DFT results

crystal & symmetry & case & theory & remark & result \\
\hline
VK$_2$Cl$_5$Br & I4mm & on the lattice of Tl2VCl5Br & vdW-DF2 & - & density of states within about 0.2 eV of the Fermi level 0.672 states/eV per atom; spin polarisation near the Fermi level 100 %; largest spin moment on one atom 1.050 μB \\
HfV2C2 & R-3m & +3% uniaxial strain along [11-20], other dimensions held & DFT-PBEsol & - & density of states within about 0.2 eV of the Fermi level 0.459 states/eV per atom; energy relative to the unstrained cell 12.61 meV/atom; uniaxial stress, positive in tension 11.63 GPa \\
CoMn & P3m1 & -2.4% biaxial strain in the (10-10) plane & CHGNet 0.3.0 (machine-learned potential) & - & energy relative to the unstrained cell 10.94 meV/atom; mean in-plane stress, positive in tension -6.819 GPa \\
AlNaSe$_2$ & I$\bar{4}$2d & - & DFT-PBEsol & - & mean electron effective mass 0.22 m_e \\
BiBa$_2$H & P4/nmm & - & r2SCANh & - & calculated band gap 1.37 eV \\
InGeSb & R3m & - & SOGGA & - & volume 24.9 Å³/atom \\
TiHfP & P$\bar{6}$2m & - & rMS-RPBEl & - & reflectance at 589 nm 62.31 %; refractive index at 589 nm 2.950; extinction coefficient at 589 nm 3.963; refractive index at 193 nm 2.210; extinction coefficient at 193 nm 2.286 \\
ZnCdMg$_2$Te$_4$ & I$\bar{4}$2m & - & DFT-PBEsol & - & mean electron effective mass 0.12 m_e \\
Ru2Al3 & I4/mmm & -1.5% uniaxial strain along [100] & DFT (LDA) & doubtful: the average over energy may be far from the value at the Fermi level itself, and can even change the other way & density of states within about 0.2 eV of the Fermi level 0.276 states/eV per atom \\
SrRb$_2$F$_2$I$_2$ & I4/mmm & - & DD-r2SCANH & - & calculated band gap 6.65 eV \\
Al$_3$Pt$_3$NbTi & Pmm2 & - & PET-OMat-S (machine-learned potential) & - & volume 15.7 Å³/atom \\
Pt$_3$Co$_3$MoTi & P$\bar{4}$m2 & -0.75% biaxial strain in the (001) plane & EAM (force field) & - & volume 13.8 Å³/atom \\
CuZrSi & P6$_3$/mmc & - & DFT-PBEsol & without LO-TO splitting & highest zone-center phonon frequency 392 cm-1 \\
TaVIr10 & Imm2 & - & DFT-r2SCAN & - & density 20.68 g/cm³; mean distance to the nearest neighbour 2.681 Å; lattice constant a 8.267 Å; lattice constant b 8.762 Å; lattice constant c 4.776 Å; mean distance from the Ta site to its 12 nearest neighbours 2.755 Å \\
CrZrAs & Pnma & on the lattice of ZrCrP & DFT (LDA) & - & density of states within about 0.4 eV of the Fermi level 0.865 states/eV per atom; largest spin moment on one atom 1.372 μB \\
Co2Ag2Rh3 & Cm & - & PBEsol+DMFT & - & largest lasting moment of a d shell in the paramagnet 1.258 μB; largest instantaneous moment of a d shell 1.781 μB; mass enhancement of the quasiparticles 2.420 \\
CuAl2-type iron digermanide & - & +3% shear strain between [110] and [001] & AM05+SOC & - & net magnetic moment 0.36 μB/atom \\
InAu$_6$Cr & P4/mmm & spins ferromagnetic & DFT-PBEsol & - & formation energy 0.00 eV/atom \\
Te (tellurium) & Pm$\bar{3}$m & at 1.5 GPa & PBEsol+D3(BJ) & - & density of states within about 0.2 eV of the Fermi level 0.499 states/eV per atom; mean Fermi velocity 17.00 10⁵ m/s \\
PbBaPCl & Pmm2 & - & BEEF-vdW & - & volume 33.5 Å³/atom \\
chalcopyrite silver aluminum selenide & I$\bar{4}$2d & - & DFT-r2SCAN & - & mean electron effective mass 0.16 m_e \\
Co$_8$P$_8$Te$_5$Se$_3$ & P1 & -3% biaxial strain in the (001) plane & rev-vdW-DF2+U & - & calculated band gap 0.38 eV \\
In$_3$Ta$_2$ & P4/m & - & DFT-HSE06 & - & elastic constant C33 177.9 GPa; elastic constant C44 61.96 GPa; Poisson's ratio (Hill average) 0.328; longitudinal speed of sound in a polycrystal 4.027 km/s; transverse speed of sound in a polycrystal 2.038 km/s; elastic Debye temperature 251.1 K \\
NiWSe4 & P2/c & -0.75% uniaxial strain along [100] & DFT-r2SCAN & - & density of states within about 0.4 eV of the Fermi level 0.627 states/eV per atom; energy relative to the unstrained cell 0.267 meV/atom; uniaxial stress, positive in tension -0.613 GPa \\